Q: What does DFT (PBEsol) give for the band of the O-H stretch of hydrogen-bonded OH bonded to Ru and Si (one mode per cell) at the reacting site before the step O-H* + O-Ru(EtCp)* → (O)2Ru* + EtCpH (earlier: Ru(EtCp)(dmpd) binds at O-H and loses dmpd as Hdmpd; dmpd = 2,4-dimethylpentadienyl) on amorphous SiO2 with 4.1 OH/nm² (1.5 nm² surface cell) (remark: such values missed their lab check in r2SCAN+rVV10; one small patch, and a learned potential made the glass)?
A: The harmonic vibrational wavenumber ν̃ is 3134 cm^-1.